According to PBEsol, SnGeSi2O8 (space group #44) (uniaxial [010] strain of +0.5%) has an electron band mass of 0.30 m0.